Calculated properties

When C9H5NO3 in Pbcn is calculated with r²SCAN, the r2SCAN Eg w/o SOC is 1.46 eV.
We ran r²SCAN on K4HfSe4 in P42/nmc and found that its r2SCAN Eg w/o SOC is 3.33 eV.
We ran r²SCAN on NaCaBiCl6 in P-31c and found that its r2SCAN Eg w/o SOC is 4.55 eV.
When NbFeRuAl in F-43m is calculated with r²SCAN, the r2SCAN Eg w/o SOC is 0.19 eV.
We ran r²SCAN on K2Cd3F8 in C2/m and found that its r2SCAN Eg w/o SOC is 4.47 eV.
When La3ZnAlS7 in P63 is calculated with r²SCAN, the r2SCAN Eg w/o SOC is 2.72 eV.
When CdGeO3 perovskite in Pnma is calculated with r²SCAN, the r2SCAN Eg w/o SOC is 1.92 eV.
When YScO3 in P6_3cm is calculated with r²SCAN, the r2SCAN Eg w/o SOC is 3.68 eV. Experimentally, YScO3 (phase not stated) has a band gap of 5.8 eV (film, co-sputtered on Ge).
We ran r²SCAN on SrSeO4 in I4_1/amd and found that its r2SCAN Eg w/o SOC is 4.56 eV.
When KNb2PS10 in Pca2_1 is calculated with r²SCAN, the r2SCAN Eg w/o SOC is 1.65 eV.
We ran r²SCAN on NaCaTaO4 in Cmcm and found that its r2SCAN Eg w/o SOC is 4.65 eV.
When Tl3GeF7 in Cm is calculated with r²SCAN, the r2SCAN Eg w/o SOC is 3.67 eV.
When K2SnSe3 in P-1 is calculated with r²SCAN, the r2SCAN Eg w/o SOC is 2.13 eV.
When C11H9Cl2N3O4 in P-1 is calculated with r²SCAN, the r2SCAN Eg w/o SOC is 1.31 eV.
We ran r²SCAN on alpha-Zn3(BO3)(PO4) and found that its r2SCAN Eg w/o SOC is 3.95 eV.
When scheelite-type AgIO4 is calculated with r²SCAN, the r2SCAN Eg w/o SOC is 0.45 eV. Experimentally, it has a band gap of 1.69 eV (direct).